DFT results

Formula	Symmetry	Case	Theory	Result
Ti2CN	R-3m	-	DFT-LDA	lattice constant a 2.983 Å; lattice constant c 14.64 Å; density 5.377 g/cm³; mean distance to the nearest neighbour 2.109 Å; shortest distance between two atoms 2.108 Å
YCBr	-	nanosheet	GGA-PBE	lattice constant a 3.796 Å; lattice constant b 7.043 Å; mean distance to the nearest neighbour 2.184 Å; height between the outermost atoms 6.655 Å; mean distance from Br to its 3 nearest neighbours 2.951 Å
Ti3MoCN3	Amm2	-	GGA-PBEsol	lattice constant a 2.992 Å; lattice constant b 6.004 Å; lattice constant c 8.519 Å
LaCo2GeSi	I4mm	-	GGA-PBE	lattice constant a 4.017 Å; lattice constant c 10.34 Å; density 7.117 g/cm³; mean distance to the nearest neighbour 2.477 Å; shortest distance between two atoms 2.282 Å
Ti2CuAl	Pmmm	-	GGA-PBEsol	lattice constant a 2.880 Å; lattice constant b 3.872 Å; lattice constant c 5.279 Å
Zr3Co2Ni2Si5	Pmm2	Mn substituting for Co (next to 6 Si and 2 Zr), 25% Mn	GGA-PBE	lattice constant a 4.065 Å; lattice constant b 4.030 Å; lattice constant c 11.57 Å; mean distance from the doped site to its 8 nearest neighbours 2.538 Å; change in volume per atom 0.300 %
BaS	I4/mmm	substitutional Sb on the S site, biaxial ε_∥ = +1% on (001), 12.5% Sb	GGA-PBEsol	lattice constant a 4.544 Å; lattice constant c 6.439 Å; mean distance from the doped site to its 6 nearest neighbours 3.320 Å; change in volume per atom 1.732 %
HfNbTi2O8	Cmm2	P substituting for O (site 2 of 4), 1 in 16	GGA-PBEsol	lattice constant a 6.631 Å; lattice constant b 6.543 Å; lattice constant c 6.261 Å; mean distance from the doped site to its 3 nearest neighbours 2.442 Å; change in volume per atom 0.858 %
Ti2CSi	Imm2	-	GGA-PBEsol	lattice constant a 2.941 Å; lattice constant b 7.033 Å; lattice constant c 4.655 Å; density 4.686 g/cm³; mean distance to the nearest neighbour 2.116 Å; shortest distance between two atoms 1.975 Å
HfTiSn2S8	P3m1	-	PBE+D3(BJ)	lattice constant a 3.583 Å; lattice constant c 22.90 Å
B2 AlPd	-	substitutional Y on the Al site, 1 in every 16 substituted	GGA-PBEsol	lattice constant a 3.074 Å; mean distance from the doped site to its 8 nearest neighbours 2.777 Å; change in volume per atom 3.068 %
PdSeS	P21/c	-	rVV10	lattice constant a 5.721 Å; lattice constant b 5.821 Å; lattice constant c 7.702 Å
LiAg3	P63/mmc	Zn substituting for Li, under +3% of biaxial strain in the (0001) plane, 25% Zn	GGA-PBEsol	lattice constant a 5.802 Å; lattice constant c 4.529 Å; mean distance from the doped site to its 12 nearest neighbours 2.847 Å; change in volume per atom -0.223 %
Ga2AlPSb2	P3m1	substitutional Ge on the Sb site (next to 1 Al and 3 Ga), 1 in every 8 substituted	r²SCAN	lattice constant a 4.144 Å; lattice constant c 10.32 Å; mean distance from the doped site to its 4 nearest neighbours 2.443 Å; change in volume per atom -2.264 %
Mg4TeO7	F-43m	-	GGA-PBEsol	lattice constant a 8.600 Å
Zr10Al3Sb3	P-62m	-	GGA-PBE	lattice constant a 8.381 Å; lattice constant c 5.728 Å